At the MACE-MPA-0+D3(BJ) (machine-learned potential) level, PZT 50/50 (Pb2ZrTiO6) in R3m, No. 160 shows a structural energy difference relative to the Pmm2 form of -1.84 meV/atom.